{"formula": "LiSrAuS2", "sg": "P2/c", "xc": "DFT-r2SCAN", "computed bandgap [eV]": 2.44}
{"formula": "Pd2ZrTe3", "sg": "P21/m", "xc": "DFT-HSE06", "computed bandgap [eV]": 0.00}
{"formula": "Na3GeTe3", "sg": "P21/c", "xc": "DFT-HSE06", "computed bandgap [eV]": 2.06}
{"formula": "Cs2OsI2Cl4", "sg": "I4/mmm", "xc": "DFT-HSE06", "computed bandgap [eV]": 1.28}
{"formula": "Tl2AgPdF6", "sg": "I4/m", "xc": "DFT-HSE06", "computed bandgap [eV]": 0.30}
{"formula": "MnCr2Ti3(PO4)6", "sg": "P1", "xc": "DFT-HSE06", "computed bandgap [eV]": 1.83}
{"formula": "NaHIBr", "sg": "Cm", "xc": "DFT-HSE06", "computed bandgap [eV]": 4.73}
{"formula": "lisitsynite (KSi2BO6)", "xc": "DFT-r2SCAN", "computed bandgap [eV]": 6.19}
{"formula": "GaCr5Se8", "sg": "C2/m", "xc": "DFT-HSE06", "computed bandgap [eV]": 0.83}
{"formula": "Sc5Zr5Ga6", "sg": "Amm2", "xc": "DFT-r2SCAN", "computed bandgap [eV]": 0.00}
{"formula": "Ba2SeBr2", "sg": "R-3m", "xc": "DFT-HSE06", "computed bandgap [eV]": 4.07}
{"formula": "PbLu2F8", "sg": "C2/m", "xc": "DFT-HSE06", "computed bandgap [eV]": 7.38}